Simulation summary

PBEsol ΔSCF on r²SCAN+rVV10 geometries gives a C atom (in C9H16HfN2; bonded to H, 2 C and Hf; one of 5 alike) of the adsorbed product of the step O-Hf(C5H5)(NMe2)2* + H → O-Hf(C5H5)(NMe2)(NMeCH2)* + H2 (earlier: HfCp(NMe2)3 binds at O-H and loses NMe2 as HNMe2) on (101) surface of α-cristobalite SiO2 with a single-silanol density of 4.9 nm⁻² (at a coverage of 0.61/nm²) (remark: not checked against measurements; the product may have lower forms) a carbon 1s core-electron binding energy shift (ΔCEBE) relative to C bonded to H, 2 C and Hf in tris(dimethylamino)cyclopentadienyl hafnium vapor of 0.16 eV.